Computed values

- PtAgCu2 (space group Cmmm): HSE06 volume 14.1 Å³/atom
- AgGaSe2O8 (space group C2/m), on the lattice of AgAlSe2O8: HSE06 mean distance to the nearest neighbour 1.713 Å, mean distance from the Ga site to its 6 nearest neighbours 1.962 Å
- Cd5Se3Te2 (space group R3m), -0.75% uniaxial strain along [0001]: bond-order (force field) energy relative to the unstrained cell 0.305 meV/atom, uniaxial stress, positive in tension -0.433 GPa
- Mg1 S2 Se1 Sn2 (space group Immm): PBEsol (remark: without LO-TO splitting) highest zone-center phonon 214 cm-1
- ordered GaP0.5Sb0.5 (space group C2/m): r2SCAN (remark: without LO-TO splitting) highest zone-center phonon 180 cm-1
- LuRhF6 (space group R-3): PBEsol elastic constant C33 56.43 GPa, elastic constant C44 37.07 GPa, longitudinal speed of sound in a polycrystal 2.759 km/s, transverse speed of sound in a polycrystal 1.975 km/s, elastic Debye temperature 258.3 K
- Mg4 Rb1 Sb3 (space group R-3m): r2SCAN+D4 electron effective mass 0.30 m_e
- Al3 Pb1 Ta2 (space group Fmmm): r2SCAN volume 22.2 Å³/atom
- Ga2AlAs3 (space group I-4m2), +2% biaxial strain in the (001) plane: r2SCAN theoretical band gap 1.06 eV
- Br3 Cl1 V1 (space group Pmn2_1), at 2 GPa: r2SCAN+rVV10 magnetic moment 0.20 μB/atom
- CdHg4Se3Te2 (space group Imm2): r2SCAN (remark: without LO-TO splitting) highest zone-center phonon 166 cm-1
- Li2H4O2BrI (space group Pmm2): GW (G₀W₀@r2SCAN) theoretical band gap 6.52 eV
- Cs5 F4 I1 (space group C2/m): r2SCAN+D4 volume 33.5 Å³/atom
- Al2 Cu1 Ru3 (space group P3m1): PET-OMAD-S (machine-learned potential) lowest optical phonon at the zone centre (negative if imaginary) 60.84 cm⁻¹
- LiNbO3-type LiTaO3, at 10 GPa: r2SCAN (remark: without LO-TO splitting) highest zone-center phonon 946 cm-1
- Hf1 Se2 Sn1 Te2 (space group C2/m): r2SCAN density of states within about 0.4 eV of the Fermi level 0.154 states/eV per atom